With DFT-PBEsol, we obtain for GaVC2 (space group No. 156) (+4.5% uniaxial strain parallel to [0001]) a uniaxial stress (tension positive) of 1.987 GPa.
With DFT-PBEsol, we obtain for cubic InAgLi$_2$ (space group F$\bar{4}$3m) a heat of formation of -0.31 eV atom⁻¹.
Calculations on trigonal Mo$_2$TiSiC$_4$ (space group P3m1) (P3m1 atomic arrangement with 30% mixed pairs) with optB86b-vdW (remark: doubtful: it includes the strain energy of another functional's geometry) yield an E − E(P3m1 order, 20% unlike pairs) of 21.00 meV per atom.
Calculations on tetragonal ZnSr$_2$N$_2$ (space group I4/mmm) (under biaxial strain of +2% in the (001) plane) with DFT-PBEsol yield an out-of-plane strain normal to (001) of -0.742 %.
In experiments on unstrained SiC (2H, P63mc), the electronic permittivity is 6.84 (along c) and the refractive index is 2.6686 (at 500 nm). With revPBE, we obtain for 2H-SiC (applied [0001]–[1$\bar{1}$00] shear of +3.38%) a lowest optical phonon frequency at Γ (imaginary shown as negative) of 256.3 cm-1, an average ε$_∞$ of 7.116 and a static refractive index n(0) averaged over directions of 2.668.
With DFT (r2SCAN), we obtain for delta-ZrH2 (space group Fm-3m) a density of electronic states g(E) within roughly 0.2 eV on either side of the Fermi level of 0.438 states/eV per atom and a mean Fermi velocity ⟨v$_F$⟩ of 2.693 10⁵ m/s.
Calculations on Al2NAs (space group P3m1) with DFT (LDA) yield an atomic volume of 15.5 Å³/atom.
With DFT (LDA), we obtain for SrPbTiSnO6 (space group Pmm2) a directional harmonic mean hole mass ⟨1/m$_h$*⟩⁻¹ of 0.620 m_e.
With DFT-PBEsol, we obtain for tetragonal ZrHfCN (space group P4/mmm) a heat of formation of -1.48 eV atom⁻¹.
With MS2, we obtain for trigonal Mg$_2$CaSb$_2$ (space group P$\bar{3}$m1) (under biaxial strain of -1.5% in the (0001) plane) a theoretical band gap of 1.15 eV.
With DFT-PBE, we obtain for rhombohedral AlFe$_2$BiO$_6$ (space group R3) a heat of formation of -1.59 eV atom⁻¹.
With DFT-PBEsol, we obtain for InAlGe (space group P63/mmc) a cell parameter a of 4.347 angstrom, a c-axis lattice parameter of 8.085 angstrom, a crystal density of 5.382 g/cm^3 and an average nearest-neighbor distance of 2.747 angstrom.